* alpha-P3N5 [C2/c]: HSE06 electronic permittivity 3.65, lowest optical vibration at Γ 82 cm⁻¹, highest vibration at Γ, with the longitudinal shift 1555 cm⁻¹